DFT-HSE06 run on BaCdFP [P4/nmm, no. 129], carriers: holes finished: HSE06 m_h* in the lightest direction without SOC = 0.43 mₑ, assured m*_DOS,h (HSE06, no SOC) = 2.70 mₑ, valence-band N_v*K* (HSE06 hybrid functional, w/o SOC) = 8.6, assured p-type complexity factor (non-SOC HSE06) = 8.6, smallest same-k energy spacing of the two uppermost valence bands near the band edge in HSE06 without spin-orbit interaction = 0.00 eV